Computed values

Compound, System, Theory, Remark, Potential step (top vacuum minus bottom vacuum) [mV]
a bilayer of GaSe-type GaInS2 (S-In-Ga-S from the bottom) on HfSe2 midway between AbC AccA and AbC BaaB stacking, "sites lettered from the bottom, anions in capitals, strained to a common lattice", optB86b-vdW, not checked against measurements, 317.2